Formula & Space group & Case & Functional & Remark & Result & observed \\
\hline
LuHgPb & P6$_3$/mmc & - & PBEsol+U & - & DOS within ~0.2 eV of E$_F$ 0.343 states/eV per atom & - \\
Co$_2$Ag$_2$Rh$_3$ & Cm & on the lattice of Co2Ag2Cu3 & GGA-PBEsol & - & DOS within ~0.2 eV of E$_F$ 1.178 states/eV per atom; spin polarisation near the Fermi level -10.88 %; largest local spin magnetic moment μ$_{spin}$ 1.694 Bohr magnetons & - \\
L10 FeNi & P4/mmm & +2.4% uniaxial strain along [001] & HSE06 & - & calculated band-gap energy 0.00 eV & - \\
hexagonal Mn$_3$Ge & P6$_3$/mmc & +0.75% uniaxial strain along [0001] & r²SCAN & - & calculated band-gap energy 0.00 eV & unstrained Mn3Ge (phase not stated): band gap 0 eV (a metal, no gap) \\
C$_{18}$H$_{15}$ClF$_3$NO & P1 & - & r2SCAN+rVV10 & - & calculated band-gap energy 3.72 eV & - \\
Ca$_2$ZrO$_4$ & I4/mmm & - & PET-OMat-S (machine-learned potential) & without LO-TO splitting & ω$_{max}$(Γ) 627 1/cm & - \\
Ag2CdSnTeS2Se & Cm & -1.2% uniaxial strain along [010] & SCAN0 & - & calculated lowest direct bandgap 1.537 eV & - \\
CsCdBiBr$_6$ & P312 & - & LDA & - & calculated lowest direct bandgap 3.349 eV & - \\